Computed values

Formula; Space group; Case; Functional; Remark; Electron affinity (EA) [eV]; measured
KAuCl2; C2/m; (010) surface, 14.8 Å film; mBEEF; -; 2.5; -
(010) Bi3AsS3 surface; P21/m, #11; film thickness 10.3 Å; r2SCAN; -; 4.5; -
(11-20) CaHgBr2 surface; R-3m, #166; film thickness 4.1 Å; MVS; -; 2.1; -
TaMoReSe6; Cm, #8; 2D form, thickness of 3 layers; LDA; doubtful; 4.4; -
(001) Hf2TiO6 surface; P42/mnm, #136; film thickness 4.7 Å; HSE06; -; 1.7; -
(100) LiCdPSe4 surface; I-4, #82; film thickness 12.4 Å; HISS+SOC; -; 3.5; -
CdF2 (cadmium fluoride); P42/mnm, #136; (110) facet, film thickness 10.8 Å; r²SCAN+SOC; -; 5.1; CdF2 (fluorite, Fm-3m): electron affinity = 4 eV (single crystal, photoemission yield)
Si2Se; -; 2D form; SCAN; -; 4.7; -
ZrSSe; Pmn21, #31; 2D form, 1-layer-thick film; r²SCAN+D3(BJ)-ATM; -; 5.2; -
(100) FrAsSe3 surface; P21, #4; film thickness 19.8 Å; PBEsol; -; 3.0; -
Hf3S3Se2Te; Cm, #8; 2D form, 1-layer-thick film; HSE06+D3; -; 4.8; -
Ni5O8; C2/m; (100) surface, 13.5 Å film; HSE06; not the ground state; 4.4; -
PbHfO3 (lead hafnate); P21/m, #11; (010) facet, film thickness 10.3 Å; HSE06; -; 1.9; -
(11-20) CdHg3S2Te2 surface; R3m, #160; film thickness 6.6 Å; LDA; -; 4.5; -
(100) K2CaSn2S4 surface; C2/m, #12; film thickness 6.5 Å; r2SCAN; -; 2.3; -
(001) In2HfCl2Br4 surface; C2/m, #12; film thickness 6.0 Å; r2SCAN; -; 3.6; -